## BaPb3S4 [Cmmm, no. 65], uniaxial strain ε = -1.6% along [010]
DSH results
calculated electronic band gap: 1.4 eV